Simulation summary

At the r2SCAN level, thiospinel NiCo₂S₄ (r2SCAN structure) shows a specific Sharvin conductance, (001) plane of 0.305 ×10¹⁵ S/m², a specific Sharvin conductance, (110) plane of 0.340 ×10¹⁵ S/m² and a specific Sharvin conductance, (111) plane of 0.359 ×10¹⁵ S/m².

At the transition-state theory on optB88-vdW//r2SCAN+rVV10 level, the reaction O-H* + Hf(NMe2)4 → O-Hf(NMe2)3* + HNMe2 (with further changes of bonds; Hf(NMe2)4 = tetrakis(dimethylamido)hafnium) on amorphous WO₃ with 4.1 OH/nm² (model of the native oxide on W) (1.46 nm² cell, gas at 10 Pa) (remark: r2SCAN+rVV10 missed its lab check on sticking probabilities; an upper limit; from a constrained structure, not a true saddle; one patch of a glass that a learned potential made; with estimated vibrations) shows a decadic logarithm of the rate coefficient in s⁻¹ for reaction out of the adsorbed state at 250 °C of 5.1.

According to scalar-relativistic MP2, a free pair of neutral zinc and yttrium atoms (lowest electronic state found, relative to the separate atoms) (remark: not checked against measurements) has an E_int at R = 1.5 Å of 17.37 eV, an E_int at R = 1.6 Å of 12.24 eV, an E_int at R = 2 Å of 3.180 eV, an E_int at R = 2.2 Å of 1.613 eV, an E_int at R = 2.6 Å of 0.274 eV and an E_int at R = 2.8 Å of -0.016 eV.

At the HSE06-D3(BJ)//r2SCAN+rVV10 level, the reaction Ga(tfac)3* + 3 H* (on O) → Ga vacancy holding 3 H + Ga(tfac)3(g) (tfac = trifluoroacetylacetonate) at a top Ga atom (originally bonded to 3 O) on bare β-Ga2O3(010) (1.37 nm² cell) (remark: not checked against measurements; a state may be metastable; crowded by its periodic images; the surface is metastable, as it has a lower form) shows an etch product desorption energy of 4.04 eV.